First-principles data

| formula | space group | system | functional | result |
|---|---|---|---|---|
| Ba₂₃Sr₈CaO₃₂ | P4/mmm | - | r2SCAN0 | heat of formation -2.77 eV/atom |
| CoMnO₄ | Pmc2₁ | - | r2SCAN+U+rVV10 | atomic volume 10.2 Å^3/atom |
| Pb₁₅Zr₁₆SnO₄₈ | Imm2 | - | HSE06 | calculated electronic band gap Eg with SOC included 3.11 eV; volumetric mass density 7.77 g/cc |
| NdCu₄Si₂ | P4₂/mnm | - | r2SCAN | bulk modulus K 121 GPa |
| Sc4TlAl | P-6m2 | (0001) surface | r2SCAN | surface energy 1.31 J/m² |
| TiGaSi (010) | Cmcm | - | RPA, on RPBE's structures | RPA adsorption energy of CO -1.06 eV |
| Bi₁₄MoO₂₄ | P1 | - | HSE06 | net magnetization 0.00 μB per atom |
| AgAl₂AsSe₂ | I4̄m2 | - | r2SCAN+rVV10 | bulk modulus K 66 GPa |